DFT results

MgHg2Se3 [Cm] | HSE | theoretical energy gap 0.84 eV